First-principles data

[DFT (r2SCAN)] InGaZnO4 in the amorphous phase, Zn atom (bonded to 4 O; 2.60 Å from the defect) at interstitial H (charge -1; as a hydroxyl; nearest metals Zn at 2.3 Å, Ga at 2.4 Å, Zn at 2.6 Å, Ga at 2.7 Å and Zn at 2.7 Å) (remark: such values missed their lab check; a learned potential made the glass; the structure isn't a minimum in HSE06; it may ionize in a larger cell; metals trap two of the electrons, and in HSE06 such forms are almost never as stable as charge +1; includes a lasting rearrangement of the glass): zinc-67 quadrupolar coupling C_Q = 17.9 MHz, EFG asymmetry parameter η = 0.44